DFT results

ordered Pd$_2$Sb$_{0.5}$As$_{0.5}$ (Cmc2$_1$, orthorhombic) by r2SCAN+rVV10, harmonic -> lowest phonon among the waves that double the cell (negative if imaginary) by r2SCAN 22 cm⁻¹, highest phonon at Γ without the LO shift by r2SCAN 231 cm⁻¹, lowest optical phonon at Γ (negative if imaginary) by r2SCAN 54 cm⁻¹, mean phonon frequency by r2SCAN 129 cm⁻¹, zero-point energy by r2SCAN 24.0 meV per atom, ratio of the lowest phonon gap's upper edge to its lower (1 if there is no gap) by r2SCAN 1
ordered Mg$_{0.5}$Zn$_{0.5}$S (Pmn2$_1$, orthorhombic) by HSE06 hybrid DFT -> calculated band gap 3.9 eV